Calculated properties

Task: estimate the HSE result for S substituting for O (5-fold site) in Ba4Ir2O9 (P-3m1) (1 in 18) (remark: doubtful: it includes the strain energy of another functional's geometry).
Answer: ΔE_sub 1.2 eV